Crystal; Symmetry; Functional; Result
Rb2CuCoF6; No. 65; r²SCAN+U; "maximum local magnetic moment 2.60 μ_B; saturation magnetization 0.00 T; energy advantage of parallel spin alignment over the best alternative arrangement -17 meV per magnetic atom"
U3Co9Ni2B4; No. 191; DFT (r2SCAN); "maximum local magnetic moment 2.04 μ_B; saturation magnetization 0.03 T; abs(P(E_F)) 51 %"